crystal; case; functional; remark; most stable defect charge state with the Fermi energy at the amorphous In₃GaZn₂O₈ valence-band edge [e]; equilibrium charge state at EF = EC in a-In₃GaZn₂O₈ [e]
interstitial O near the interface of amorphous HfO2 on amorphous In3GaZn2O8; 5.1 Å into the amorphous HfO2 from interface 1, bonded to 2 Hf + 1 O at charge 0, bonded to 3 Hf at charge -2; HSE06; "one site in one model; shallow levels aren't counted"; 0.00; -2